[PBEsol] YCo₂Ni₂B (space group C222): mean interatomic distance between cobalt and its 2 nearest neighbouring atoms = 2.021 Å